CuLuO2 (space group R-3m) | PBEsol | lowest ω_opt(Γ) (< 0 if imaginary) 109.9 cm-1
TiNb2WAl12 (space group Cmm2), neutral Nb vacancy (site 2 of 2), 48-atom cell | PBEsol | average DOS within approximately ±0.4 eV of the Fermi level 0.250 states/eV per atom